formula & case & theory & remark & ΔE for relaxation of the anion from the neutral geometry to a weakly bound fragment complex [eV] \\
\hline
gaseous HfCl2(NH3) & name: amminedichlorohafnium & ωB97M-V//ωB97X-D3(BJ) & spin-contaminated & -0.09 \\